Computed values

r²SCAN gives the niobium nickel germanide Nb<sub>5</sub>NiGe<sub>3</sub> [P6<sub>3</sub>/mcm, No. 193] an E<sub>f</sub> of -0.47 eV per atom.
r2SCAN+rVV10 predicts that the beryllium chromium oxide BeCrO<sub>4</sub> [I-4, No. 82] has a cell volume per atom of 13.6 Å³ per atom.
HSE06+D3 predicts that a neutral vacancy on the Te sublattice in kesterite Ag<sub>2</sub>ZnSnTe<sub>4</sub> (μ_Te at the Te-rich limit) has a defect formation energy of 1.89 eV.
the study of doping limits (r2SCAN+rVV10, against HSE06's band edges) gives KSc3S5 [Pnma] a p-type pinning level E<sub>pin</sub> − E<sub>VBM</sub> of 0.14 eV and a depth of the n-type pinning level below the bottom of the conduction band of -0.25 eV.
r²SCAN gives the (310) facet of cobalt silver antimonide Co<sub>4</sub>AgSb<sub>12</sub> [Im-3, No. 204] (spin-restricted) a γ<sub>surf</sub> of 0.87 J/m².
r2SCAN+U gives Ge<sub>2</sub>VO<sub>6</sub> [P4<sub>2</sub>/mnm, No. 136] an E<sub>f</sub> of -2.10 eV per atom.
r2SCAN+rVV10 predicts that a W<sub>2</sub>As<sub>3</sub>S<sub>4</sub>(10-13) slab [P312, No. 149] (remark: may be polar) has a γ<sub>surf</sub> of 0.75 J/m².
a search for surface states (r2SCAN) gives chalcopyrite MgSiAs2 [I-42d] (remark: may differ on a face or cut of like energy) a surface band gap (semilocal DFT) of 1.09 eV.
r²SCAN gives the titanium mercury nitride Ti<sub>2</sub>Hg<sub>2</sub>N [P-3m1, No. 164] an E<sub>f</sub> of -0.90 eV per atom.
r²SCAN predicts that a Rb<sub>3</sub>GdHf<sub>2</sub>O<sub>4</sub>N<sub>2</sub>(001) slab [C2/m, No. 12] (remark: may be polar) has a γ<sub>surf</sub> of 1.56 J/m².
r²SCAN gives MgGeN<sub>2</sub> [P-6, No. 174] a cell volume per atom of 14.1 Å³ per atom.
r²SCAN gives VFePt2 [P4/mmm] a bulk elastic modulus of 213 GPa.